{"formula": "ReOs3", "sg": "P63/mmc", "xc": "Meep, on r2SCAN", "wire grid polarizer contrast ratio at 193 nm [dB]": 19.4, "WGP transmission T (λ = 193 nm) [%]": 42}
{"formula": "PbHfO3", "sg": "R3c", "xc": "Meep, on r2SCAN+rVV10 with the gap of HSE06", "wire grid polarizer contrast ratio at 193 nm [dB]": 33.9, "WGP transmission T (λ = 193 nm) [%]": 18}
{"formula": "Pd5Au2O8", "sg": "C2/m, No. 12", "case": "gap: own, wavelength: 193, period: 100, width: 30, height: 150", "xc": "Meep, on r2SCAN with the gap of VASP's r2SCAN", "wire grid polarizer contrast ratio at 193 nm [dB]": 24.7, "WGP transmission T (λ = 193 nm) [%]": 28}
{"formula": "Pd6O3BrCl5", "sg": "I-4m2", "xc": "Meep, on r2SCAN with the gap of HSE06", "wire grid polarizer contrast ratio at 193 nm [dB]": 50.7, "WGP transmission T (λ = 193 nm) [%]": 28}
{"formula": "Rb3Y2ScSe3S3", "sg": "Cm", "xc": "Meep, on r2SCAN with the gap of HSE06", "wire grid polarizer contrast ratio at 193 nm [dB]": 41.8, "WGP transmission T (λ = 193 nm) [%]": 26}
{"formula": "Ga2Al3SeI8Br", "sg": "P1, No. 1", "xc": "Meep, on r2SCAN with the gap of HSE06", "wire grid polarizer contrast ratio at 193 nm [dB]": 44.0, "WGP transmission T (λ = 193 nm) [%]": 28}
{"formula": "CuTiO3", "sg": "P-1", "case": "gap: G0W0, wavelength: 193, period: 100, width: 30, height: 150", "xc": "Meep, on r2SCAN+U with the gap of VASP's G₀W₀@r2SCAN", "wire grid polarizer contrast ratio at 193 nm [dB]": 27.9, "WGP transmission T (λ = 193 nm) [%]": 31}
{"formula": "Pd17Ga5Th10O18", "sg": "I4/mmm, No. 139", "xc": "Meep, on r2SCAN", "wire grid polarizer contrast ratio at 193 nm [dB]": 42.6, "WGP transmission T (λ = 193 nm) [%]": 28}
{"formula": "CoRuB2", "sg": "Cmcm, No. 63", "xc": "Meep, on r2SCAN", "wire grid polarizer contrast ratio at 193 nm [dB]": 27.4, "WGP transmission T (λ = 193 nm) [%]": 28}
{"formula": "CdZn3Mn4S8", "sg": "Cmm2, No. 35", "xc": "Meep, on r2SCAN with the gap of HSE06", "wire grid polarizer contrast ratio at 193 nm [dB]": 39.0, "WGP transmission T (λ = 193 nm) [%]": 26}
{"formula": "La2PdPtO5", "sg": "P2/m", "xc": "Meep, on r2SCAN with the gap of HSE06", "wire grid polarizer contrast ratio at 193 nm [dB]": 35.0, "WGP transmission T (λ = 193 nm) [%]": 28}
{"formula": "CsCaInS3", "sg": "C2/c, No. 15", "xc": "Meep, on r2SCAN with the gap of HSE06", "wire grid polarizer contrast ratio at 193 nm [dB]": 36.1, "WGP transmission T (λ = 193 nm) [%]": 26}
{"formula": "Ta3CN", "sg": "R3m, No. 160", "case": "gap: HSE06, wavelength: 193, period: 100, width: 30, height: 150", "xc": "Meep, on PBEsol", "wire grid polarizer contrast ratio at 193 nm [dB]": 26.4, "WGP transmission T (λ = 193 nm) [%]": 29}
{"formula": "Ga2Al3SI9", "sg": "P1", "xc": "Meep, on r2SCAN with the gap of HSE06", "wire grid polarizer contrast ratio at 193 nm [dB]": 48.5, "WGP transmission T (λ = 193 nm) [%]": 28}
{"formula": "rhombohedral boron nitride", "case": "gap: G0W0, wavelength: 193, period: 100, width: 30, height: 150", "xc": "Meep, on r2SCAN with the gap of G₀W₀@r2SCAN", "wire grid polarizer contrast ratio at 193 nm [dB]": 0.2, "WGP transmission T (λ = 193 nm) [%]": 95}
{"formula": "TlGa3Al4I16", "sg": "P2, No. 3", "xc": "Meep, on r2SCAN with the gap of HSE06", "wire grid polarizer contrast ratio at 193 nm [dB]": 42.7}
{"formula": "Ag3GeS4", "sg": "I-42m", "xc": "Meep, on r2SCAN+rVV10", "wire grid polarizer contrast ratio at 193 nm [dB]": 37.4, "WGP transmission T (λ = 193 nm) [%]": 26}
{"formula": "As2O2Se", "sg": "P1, No. 1", "xc": "Meep, on r2SCAN+rVV10 with the gap of HSE06", "wire grid polarizer contrast ratio at 193 nm [dB]": 33.2, "WGP transmission T (λ = 193 nm) [%]": 28}
{"formula": "Mg5Al7O16", "sg": "P2/m", "xc": "Meep, on r2SCAN", "wire grid polarizer contrast ratio at 193 nm [dB]": 1.9, "WGP transmission T (λ = 193 nm) [%]": 85}
{"formula": "Cu3GeS4", "sg": "P-43m, No. 215", "xc": "Meep, on r2SCAN+rVV10", "wire grid polarizer contrast ratio at 193 nm [dB]": 35.6, "WGP transmission T (λ = 193 nm) [%]": 26}
{"formula": "AlTiNbO6", "sg": "P42nm, No. 102", "xc": "Meep, on r2SCAN with the gap of HSE06", "wire grid polarizer contrast ratio at 193 nm [dB]": 25.7, "WGP transmission T (λ = 193 nm) [%]": 28}
{"formula": "In8Al", "sg": "I4/mmm, No. 139", "xc": "Meep, on r2SCAN", "wire grid polarizer contrast ratio at 193 nm [dB]": -0.5, "WGP transmission T (λ = 193 nm) [%]": 37}
{"formula": "KPt2S3", "sg": "R-3m", "xc": "Meep, on r2SCAN with the gap of HSE06", "wire grid polarizer contrast ratio at 193 nm [dB]": 38.3, "WGP transmission T (λ = 193 nm) [%]": 29}
{"formula": "Pt2PI", "sg": "P-4m2, No. 115", "xc": "Meep, on r2SCAN", "wire grid polarizer contrast ratio at 193 nm [dB]": 22.0, "WGP transmission T (λ = 193 nm) [%]": 29}